DFT (r2SCAN) run on CrMn2C in P21/m finished: field gradient Vzz (Cr) = -1.47 ×10²¹ V/m², field gradient's asymmetry (Cr) = 0.11, quadrupole coupling size (Cr) = 5.33 MHz, highest NQR line (Cr) = 2.67 MHz, field gradient Vzz (Mn) = -1.86 ×10²¹ V/m², field gradient's asymmetry (Mn) = 0.73
DFT (r2SCAN) run on hexagonal AlFeGd₃S₇ in P6₃ finished: field gradient Vzz (Gd) = -12.1 ×10²¹ V/m², field gradient's asymmetry (Gd) = 0.36, quadrupole coupling size (Gd) = 371 MHz, highest NQR line (Gd) = 190 MHz, field gradient Vzz (Fe) = 15.1 ×10²¹ V/m², field gradient's asymmetry (Fe) = 0.26
DFT (r2SCAN) run on monoclinic CaMg₅Pd₆ in P2/m finished: field gradient Vzz (Ca) = 0.84 ×10²¹ V/m², field gradient's asymmetry (Ca) = 0.09, quadrupole coupling size (Ca) = 0.830 MHz, highest NQR line (Ca) = 0.178 MHz
DFT (r2SCAN) run on orthorhombic La₂Pd₃Zn₂ in Cmcm finished: field gradient Vzz (Zn) = -1.62 ×10²¹ V/m², field gradient's asymmetry (Zn) = 0.07, quadrupole coupling size (Zn) = 4.77 MHz, highest NQR line (Zn) = 1.43 MHz
r2SCAN+rVV10 run on Cs3LaAc2S6 in C2/m finished: field gradient Vzz (La) = 5.61 ×10²¹ V/m², field gradient's asymmetry (La) = 0.02, quadrupole coupling size (La) = 27.9 MHz, highest NQR line (La) = 5.99 MHz, field gradient Vzz (Ac) = 16.8 ×10²¹ V/m², field gradient's asymmetry (Ac) = 0.01
DFT (r2SCAN) run on PbBeGeO4 in Cm finished: field gradient Vzz (Pb) = -22.9 ×10²¹ V/m², field gradient's asymmetry (Pb) = 0.24, field gradient Vzz (Be) = -0.125 ×10²¹ V/m², field gradient's asymmetry (Be) = 0.77, quadrupole coupling size (Be) = 0.159 MHz, highest NQR line (Be) = 0.087 MHz
DFT (r2SCAN) run on tetragonal IrPdPt₂ in P4/mmm finished: field gradient Vzz (Pd) = 1.06 ×10²¹ V/m², field gradient's asymmetry (Pd) = 0.00, quadrupole coupling size (Pd) = 16.9 MHz, highest NQR line (Pd) = 5.08 MHz
DFT (r2SCAN) run on Ta4ZnAlC2 in P-6m2 finished: field gradient Vzz (Zn) = -7.86 ×10²¹ V/m², field gradient's asymmetry (Zn) = 0.00, quadrupole coupling size (Zn) = 23.2 MHz, highest NQR line (Zn) = 6.96 MHz, field gradient Vzz (Al) = -4.05 ×10²¹ V/m², field gradient's asymmetry (Al) = 0.00